GFN1-xTB (tight binding) gives InGa6P7 (Imm2) a cell volume per atom of 23 A^3/atom.
PET-OMat-S (machine-learned potential) predicts that Sn2Pb3SeTe4 (I4mm, No. 107) (at 3 GPa) has a cell volume per atom of 31 A^3/atom.